DFT results

crystal	space group	system	theory	remark	net magnetization [μB per atom]
NbCrSrBaO$_{6}$	F$\bar{4}$3m, #216	-	LDA+U	not the ground state	0.30
FeCrNbTa(110) surface	P4mm, #99	d$_{slab}$ = 8.6 Å	HISS	-	0.62
CsCl-type AuTm	Pm$\bar{3}$m, #221	-	r2SCAN meta-GGA	-	0.77
CrWMn$_{6}$	Amm2, #38	-	GGA-PBEsol	-	0.66
AlMn	-	thin (100)-oriented layer, ≈8-Å-thick layer with the outermost Al substituted by In, indices in the ordered crystal's lattice basis	MS-PBEl	-	1.39
CeCrS3	Pnma	-	rVV10	-	0.74
Ru2Co3Ni2	Cm	(010) surface, 3.6 Å film	HSE06 hybrid DFT	-	1.72
VCl$_{3}$	R$\bar{3}$, #148	-	vdW-DF2	-	0.50
Ni$_{2}$Pd(10$\bar{1}$0) surface	P$\bar{3}$m1, #164	d$_{slab}$ = 6.7 Å	vdW-DF2	-	0.54
PtIr$_{2}$	-	thin (010)-oriented layer, roughly 12 Å in thickness, outermost Ir sites occupied by Co	r2SCAN meta-GGA	-	0.51
CrLaCl$_{6}$	Fm$\bar{3}$m, #225	-	GGA-PBEsol	-	0.38
GaFeMn$_{2}$	-	thin (110)-oriented layer, approximately 8 Å thick	rMS-RPBEl	-	1.20
BiVHf	I4/mmm, #139	-	GGA-PBEsol	-	0.20
Co$_{2}$Fe$_{7}$(0001) surface	P$\bar{3}$m1, #164	d$_{slab}$ = 7.3 Å	GGA-PBEsol	-	2.40
KOsF6	R-3m	-	mBEEF	-	0.38
CoTi$_{2}$	-	thin (001)-oriented layer, slab thickness ca. 10 Å, Miller indices {100} in the underlying cubic lattice, Zr substitution at the outermost Ti positions	PBEsol+SOC	-	0.54